DFT results

Q: What does DFT (r2SCAN) give for DyPtP (space group P-6m2)?
A: The Vzz at the P nucleus is -4.37 ×10²¹ V/m² and the electric field gradient asymmetry η at the phosphorus nucleus is 0.00.